Simulation summary

crystal  case  functional  remark  lg r at 25 °C (reaction frequency r per bond in s⁻¹, gas uptake equilibrated at 1 bar)
Hf2Si2O5N2 (amorphous)  reaction Si-O + NH3 → Si-NH2 + H-O of one molecule with one Si-O bond, at one 1.59 Å bond picked for a low transition state, with the attacked Si bonded to 3 O and 1 N, and the leaving O to 1 Si and 1 Hf at an angle of 132° to the bond  transition-state theory on r2SCAN+rVV10  not checked against measurements; a learned potential made the glass; other bonds change too; may be several orders of magnitude too high; the search is unsure in glasses with a metal; the highest of 3 saddles; rough, as the saddle's unstable mode wasn't resolved; no tunnelling or back reaction  -19.3